Calculated properties

SnGe [No. 44], +2.25% shear strain between [010] and [100] | GFN1-xTB (tight binding) (remark: without LO-TO splitting) | highest zone-center phonon 255 cm-1
LaHgSi [I41md] | PET-OMAD-S (machine-learned potential) (remark: without LO-TO splitting) | highest zone-center phonon 320 cm-1
SnI$_3$ [No. 12] | LDA (remark: without LO-TO splitting) | highest zone-center phonon 208 cm-1
CaMnF6 [R-3], -3% uniaxial strain along [0001] | HSE06 (remark: without LO-TO splitting) | highest zone-center phonon 657 cm-1